Q: What does harmonic transition-state theory on RPBE//rev-vdW-DF2 give for the reaction Ru(PhEt)(chd)* → Ru(PhEt)* + chd* on Ru(10-11) (PhEt: ethylbenzene, chd: 1,3-cyclohexadiene) (remark: an adsorbed state has a lower form, perhaps behind a barrier; only an estimate, as no saddle converged)?
A: The log10 of the forward rate constant in s⁻¹ at 200 °C is -18.7, the log10 of the forward rate constant in s⁻¹ at 300 °C is -13.0 and the log10 of the forward rate constant in s⁻¹ at 400 °C is -9.0.

Q: What does harmonic transition-state theory on r2SCAN+rVV10//rev-vdW-DF2 give for the reaction MoCl4* → MoCl3* + Cl* on Mo(321) precovered with 10.8 O per nm² (1.11 nm² cell) (remark: the same calculation in rev-vdW-DF2 missed its lab check on clean surfaces' barriers; the layer rearranges into a higher form than its reference, and a lower one may exist; it may split as it lands; may be too fast, as any rise to the separated fragments isn't counted)?
A: The log10 of the forward rate constant in s⁻¹ at 200 °C is 8.5, the log10 of the forward rate constant in s⁻¹ at 300 °C is 9.3 and the log10 of the forward rate constant in s⁻¹ at 400 °C is 9.8.

Task: estimate the harmonic transition-state theory on rev-vdW-DF2 result for the carbon-depositing step CCCHCHCC* → CCHCHCC* + C* on the (100) face of iridium (remark: this method missed its lab check on barriers).
Answer: log10 of the forward rate constant in s⁻¹ at 200 °C -1.4, log10 of the forward rate constant in s⁻¹ at 300 °C 1.1, log10 of the forward rate constant in s⁻¹ at 400 °C 2.9 and 300 °C reverse rate constant per site at unit coverages, log10(k/s⁻¹) 0.7

Task: estimate the harmonic transition-state theory on r2SCAN+rVV10//rev-vdW-DF2 result for the reaction Rh(CH2CHCHCH2)(Cp)* → Rh(cyclo[CCHCHCHCH])(CH2CHCHCH2)* + H* on Rh(111) (remark: the same calculation in rev-vdW-DF2 missed its lab check on barriers; an adsorbate's ring lies on the surface, and has nearly left its metal; the slab's lower magnetic state isn't used).
Answer: log10 of the forward rate constant in s⁻¹ at 200 °C 7.9, log10 of the forward rate constant in s⁻¹ at 300 °C 8.7, log10 of the forward rate constant in s⁻¹ at 400 °C 9.3 and 300 °C reverse rate constant per site at unit coverages, log10(k/s⁻¹) -0.6